Simulation summary

Task: estimate the MACE-MPA-0 (machine-learned potential) result for lithium on the platinum site (LiPt) in K3PtH5 in No. 127 (site fraction 1/4).
Answer: energy of substitution 2.4 eV

Q: What does MACE-MPA-0 (machine-learned potential) give for germanium on the indium site (GeIn) in TaNb6In in No. 200 (site fraction 1/4)?
A: The energy of substitution is -1.2 eV.

Q: What does SevenNet-0 (machine-learned potential) give for gold on the copper site (AuCu) (14-fold site) in WRuCu2Al6 in No. 5 (site fraction 1/6)?
A: The energy of substitution is -0.4 eV.

Q: What does PBEsol give for lithium on the gallium site (LiGa) in Hf2TiGa2 in No. 127 (site fraction 1/12)?
A: The energy of substitution is 2.7 eV.

Task: estimate the HSE06 result for aluminum on the gallium site (AlGa) (10-fold site) in Mg6Ga5N in No. 167 (site fraction 1/10).
Answer: energy of substitution 0.4 eV

Task: estimate the vdW-DF-C09 result for antimony on the silicon site (SbSi) in TaIrSi in No. 62 (site fraction 1/8) (remark: doubtful: it includes the strain energy of another functional's geometry).
Answer: energy of substitution 3.2 eV

Task: estimate the r2SCAN result for zirconium on the scandium site (ZrSc) (site 2 of 2) in Sc2Ga2AlN5 in No. 160 (site fraction 1/8).
Answer: energy of substitution 1.4 eV

Task: estimate the r2SCAN result for scandium on the niobium site (ScNb) (site 3 of 3) in Nb7Au in No. 123 (site fraction 1/28).
Answer: energy of substitution 0.0 eV

Task: estimate the HSE06 result for sulfur on the selenium site (SSe) (5-fold site) in BaBiSe3 in No. 2 (site fraction 1/18).
Answer: energy of substitution 0.0 eV

Q: What does MACE-MPA-0 (machine-learned potential) give for calcium on the magnesium site (CaMg) in MgWRh6 in No. 123 (site fraction 1/4)?
A: The energy of substitution is 1.0 eV.

Task: estimate the PBEsol result for Sc substituting for Ca in CaZnPtGe2 in I-4m2 (1 in 5).
Answer: energy of substitution 0.3 eV

Task: estimate the PET-OMat-S (machine-learned potential) result for zirconium on the scandium site (ZrSc) in Sc2Rh5B2Ge in No. 127 (site fraction 1/8).
Answer: energy of substitution 0.4 eV

Task: estimate the vdW-DF2 result for hafnium on the titanium site (HfTi) (site 1 of 2) in TaTi3C4 in No. 65 (site fraction 1/12) (remark: doubtful: it includes the strain energy of another functional's geometry).
Answer: energy of substitution 0.1 eV

Q: What does SevenNet-0 (machine-learned potential) give for Ga substituting for Zn in CaAu2AgZn2 in P-3m1 (1 in 12)?
A: The energy of substitution is -0.1 eV.

Q: What does LDA give for bismuth on the germanium site (BiGe) (site 1 of 3) in ZrTiNi2Ge4 in No. 99 (site fraction 1/16) (remark: doubtful: it includes the strain energy of another functional's geometry)?
A: The energy of substitution is 1.6 eV.

Q: What does r²SCAN+rVV10 give for nickel on the gold site (NiAu) in delta-AuSn in No. 194 (site fraction 1/16)?
A: The energy of substitution is -0.1 eV.